compound  space group  system  method  Einstein frequency along the stiffest axis (all other atoms fixed) [cm⁻¹]  Einstein wavenumber along the intermediate principal axis (all other atoms fixed) [cm⁻¹]  lowest vibrational wavenumber from the single-atom partial Hessian (all other atoms frozen) [cm⁻¹]
monoclinic HfO2  P21/c  Si on Hf's site, charge +1, C1 symmetry, atom: the defect's Si, with 5 O as neighbours  r2SCAN  512  472  438